Task: estimate the r²SCAN result for O on C's site next to Sc on Si's site in 4H-SiC (P63mc).
Answer: transition level above valence band (+1/0) 2.05 eV and transition level above valence band (0/-1) 2.27 eV

Task: estimate the HSE06 result for the Nᵢ defect in Ga₃ScN₄ (Cm, No. 8).
Answer: transition level above valence band (0/-1) 2.04 eV and transition level below conduction band (0/-1) 1.35 eV

Q: What does r²SCAN with HSE06 band edges give for the Al_Sn defect in potassium orthostannate (P1̄, No. 2)?
A: The transition level above valence band (0/-1) is 2.65 eV and the transition level below conduction band (0/-1) is 1.36 eV.

Q: What does r²SCAN with HSE06 band edges give for the V_O defect in zinc monoxide (remark: further charges may be stable)?
A: The transition level above valence band (+2/0) is 1.50 eV and the transition level below conduction band (+2/0) is 1.03 eV.

Task: estimate the DD-RSH-CAM result for the Hᵢ defect in SnGa₄O₇ (Pmn2₁, No. 31).
Answer: transition level above valence band (+1/-1) 4.13 eV and transition level below conduction band (+1/-1) 1.04 eV

Task: estimate the DD-RSH-CAM result for the V_O defect in Bi₂S₆O₂₁ (P1̄, No. 2) (site 2i at 0.27 0.72 0.44).
Answer: transition level above valence band (+2/0) 3.26 eV and transition level below conduction band (+2/0) 4.87 eV

Task: estimate the HSE06 result for the Al_Be defect in BeZnSi₂N₄ (I4̄, No. 82).
Answer: transition level above valence band (+1/0) 4.71 eV and transition level below conduction band (+1/0) 0.07 eV

Task: estimate the r²SCAN with HSE06 band edges result for the C_P defect in Ga₄AsP₃ (P4̄3m, No. 215).
Answer: transition level above valence band (0/-1) 0.05 eV and transition level below conduction band (0/-1) 1.89 eV

Q: What does r²SCAN with HSE06 band edges give for the Cuᵢ defect in Ca₄CN₄ (Pnma, No. 62) (remark: further charges may be stable)?
A: The transition level above valence band (+3/+2) is 0.05 eV, the transition level below conduction band (+3/+2) is 2.74 eV, the transition level above valence band (+2/+1) is 0.28 eV, the transition level below conduction band (+2/+1) is 2.51 eV, the transition level above valence band (+1/-1) is 2.01 eV and the transition level below conduction band (+1/-1) is 0.77 eV.

Task: estimate the HSE06 result for the Se_Zn defect in ZnMgSe₂ (I4̄2d, No. 122) (remark: further charges may be stable).
Answer: transition level above valence band (+2/+1) 0.34 eV, transition level below conduction band (+2/+1) 2.72 eV, transition level above valence band (+1/0) 0.73 eV, transition level below conduction band (+1/0) 2.33 eV, transition level above valence band (0/-2) 2.10 eV and transition level below conduction band (0/-2) 0.96 eV

Q: What does HSE06 give for the Hᵢ defect in Sr₅SeS₄ (C2/m, No. 12)?
A: The transition level above valence band (+1/-1) is 2.07 eV and the transition level below conduction band (+1/-1) is 1.22 eV.

Task: estimate the HSE06 result for the Nd_V defect in oxovanadium(V) phosphate (P4/n, No. 85) (remark: 4f levels left out).
Answer: transition level above valence band (-1/-2) 1.90 eV and transition level below conduction band (-1/-2) 1.20 eV

Q: What does r²SCAN with HSE06 band edges give for the Mg_Al defect in AlTlGeS₃ (P2₁/m, No. 11)?
A: The transition level above valence band (0/-1) is 0.01 eV and the transition level below conduction band (0/-1) is 1.10 eV.

Q: What does HSE06 give for Fe on Ga's site in Bi3GaS6 (Cmc21)?
A: The transition level above valence band (+3/+2) is 0.00 eV, the transition level below conduction band (+3/+2) is 2.14 eV, the transition level above valence band (+2/+1) is 0.02 eV, the transition level below conduction band (+2/+1) is 2.12 eV, the transition level above valence band (+1/0) is 0.04 eV and the transition level below conduction band (+1/0) is 2.10 eV.

Task: estimate the r²SCAN+rVV10 with HSE06 band edges result for the V_Te defect in Y₂TeSe₂ (Immm, No. 71) (remark: further charges may be stable).
Answer: transition level above valence band (+2/+1) 1.48 eV and transition level below conduction band (+2/+1) 0.66 eV

Task: estimate the r²SCAN with HSE06 band edges result for the Co_Ga defect in IGZO (R3m, No. 160).
Answer: transition level above valence band (+2/+1) 0.45 eV, transition level below conduction band (+2/+1) 2.56 eV, transition level above valence band (+1/0) 1.18 eV, transition level below conduction band (+1/0) 1.83 eV, transition level above valence band (0/-1) 2.49 eV and transition level below conduction band (0/-1) 0.52 eV